Computed values

DFT-r2SCAN gives the Nb₅GaSb₂ (411) surface (I4/mcm, tetragonal) a surface energy of 1.80 J/m². DFT-PBEsol predicts that the Ti₂ZnN MAX phase (10-11) surface has a surface energy of 2.07 J/m².